Formula, System, Functional, Mean bond length from V to F [Å], Mean bond length from V to oxo [Å], Mean bond length from V to hydroxide [Å], Number of hydrogen bonds donated to the outer waters, Number of hydrogen bonds accepted from the outer waters
[VOF2(OH)2]²⁻(aq), "trigonal bipyramidal, doublet", B3LYP-D4/C-PCM with 12 explicit outer waters, 1.937, 1.619, 1.934, 0.00, 8